DFT results

the SrMgSn(010) surface (space group Pnma) (7.3 Å film) was studied in HSEsol, where its ionization potential equals 3.67 eV.
A two-dimensional crystal of MgMn₂Cl₆ (space group C2/m) (1 layer) was studied in vdW-DF2 (remark: not the ground state), where its E_f equals -1.56 eV per atom.